1. Mo2RuCu [P4mm]: MACE-MPA-0 (machine-learned potential) elastic constant C11 235.5 GPa, elastic constant C12 225.2 GPa, elastic constant C13 189.3 GPa, elastic constant C33 288.4 GPa, elastic constant C44 -543.8 GPa
2. Fe3Co2Ni [#99]: PET-OMat-S (machine-learned potential) elastic constant C11 265.5 GPa, elastic constant C12 62.07 GPa, elastic constant C13 117.1 GPa, elastic constant C33 217.7 GPa, elastic constant C44 64.77 GPa
3. PdPtGe [P4/nmm]: PET-OMAD-S (machine-learned potential) elastic constant C11 204.6 GPa, elastic constant C12 168.5 GPa, elastic constant C13 141.2 GPa, elastic constant C33 298.2 GPa, elastic constant C44 -17.19 GPa
4. RbLiCl2 [#129]: HISS (remark: doubtful: the cell is unstable against strain in DFT) elastic constant C11 26.95 GPa, elastic constant C12 34.21 GPa, elastic constant C13 5.91 GPa, elastic constant C33 38.29 GPa, elastic constant C44 6.52 GPa
5. HfNiSi [#166]: GGA-PBEsol (remark: doubtful: the cell is unstable against strain in DFT) elastic constant C11 257.5 GPa, elastic constant C12 106.9 GPa, elastic constant C13 106.4 GPa, elastic constant C33 244.3 GPa, elastic constant C44 -280.5 GPa
6. RhPdAs [#129]: PET-OMat-S (machine-learned potential) elastic constant C11 199.1 GPa, elastic constant C12 122.0 GPa, elastic constant C13 116.2 GPa, elastic constant C33 294.5 GPa, elastic constant C44 -2.62 GPa